DFT results

Mn₆PtNi₅ in P2/m, (010)-plane biaxial strain: -1.2%
functional: PBE
maximum first-shell bond length around platinum: 3.011 Å
lattice strain perpendicular to the (010) planes: 1.935 %

Sn3Ge2SiN8 in Pm, +1% biaxial strain in the (001) plane
functional: r2SCAN
unit cell dimension a: 8.450 Å
unit-cell parameter b: 3.248 Å
lattice constant c: 8.393 Å
ρ: 5.343 g/cm^3
average nearest-neighbor distance: 1.865 Å
shortest N–neighbor distance in the first coordination shell: 1.730 Å

Li₂NbOF₅ in P3₁
functional: LDA
conduction-band effective mass: 8.32 m_e

ZrTi₂PdSi₄ in Pm, +1.5% biaxial strain in (010), no Poisson relaxation
functional: PBEsol
average nearest-neighbor distance: 2.512 Å
shortest Pd–neighbor distance in the first coordination shell: 2.468 Å
maximum first-shell bond length around palladium: 2.846 Å